Computed values

Hf$_2$CBi in P6$_3$/mmc / phonons alone in PBEsol, at 300 K / electron mean free path at room temperature 8.1 nm